MgSiO3 (C2/m)
functional: rigid-ion Morse (force field)
bulk elastic modulus: 145 GPa
experiment: MgSiO3 (ilmenite): bulk modulus 212 GPa (isothermal)